First-principles data

| Formula | Symmetry | measured | Functional | Static dielectric constant κ |
|---|---|---|---|---|
| TlCuSe | P4/nmm | - | r2SCAN meta-GGA | 36.1 |
| NaNdTi2O6 | P-1 | Na0.5Nd0.5TiO3 (alloy, perovskite, Pnma): static permittivity = 110 (ceramic, 298 K, at 2-3 GHz, nominal Na0.55Nd0.5TiO3 (excess Na), sintered at 1300 C, Hakki-Coleman dielectric resonator) | r2SCAN meta-GGA | 245.7 |